Calculated properties

When monolayer GeSe on an Ag (111) electrode is calculated with r²SCAN+rVV10, the work of adhesion W_adh for rigid separation is 0.903 J/m², the interlayer distance is 2.72 angstrom, the WF of the contact is 4.47 eV and the VL shift on addition of the two-dimensional layer is -0.139 eV.

When Ni (001) bonded to Ga₂O₃ (0001) (corundum structure) is calculated with r²SCAN+rVV10, the interfacial distance is 1.73 angstrom.